Formula  Space group  Functional  Result
LaMg6In2  P4/mmm  PET-OMat-S (machine-learned potential)  elastic constant C44 23.27 GPa; Poisson's ratio (Hill average) 0.286; longitudinal speed of sound in a polycrystal 4.192 km/s; transverse speed of sound in a polycrystal 2.293 km/s; elastic Debye temperature 259.4 K
FrLuTe2  P6_3/mmc  optB86b-vdW  calculated smallest direct gap 1.505 eV